formula, system, functional, remark, result
Ru(acac)(CO)/Ru(101̄1), acac: acetylacetonate, rev-vdW-DF2, -, Bader net charge Q_ads -0.96 e; adsorption-induced work function change at a coverage of one adsorbate per 1.59 nm² -0.41 eV; highest harmonic vibrational frequency of the adsorbate 3041 cm⁻¹
MoO₂I on C/Mo(110) at an C precoverage of 8.9 atoms/nm², 1.12 nm² cell, rev-vdW-DF2, "the surface itself rearranges; the layer rearranges into a higher form than its reference, and a lower one may exist; the layer has a lower arrangement that the search missed; may include a further rebuilding of the surface", Bader net charge Q_ads -1.20 e; ΔWF on adsorption -0.04 eV; highest harmonic vibrational frequency of the adsorbate 578 cm⁻¹
HF on Cl-functionalized α-cristobalite SiO₂(101) (4.9 Cl per nm²), "coverage 0.61 per nm², intact", r2SCAN+rVV10, -, sum of the net atomic Bader charges over the adsorbate -0.03 e; adsorption-induced vacuum level shift 0.10 eV